First-principles data

Crystal & Functional & DOS within ~0.4 eV of E$_{F}$ [states/eV per atom] \\
\hline
Cu3Au-type AuAg$_{3}$ & WC & 0.276 \\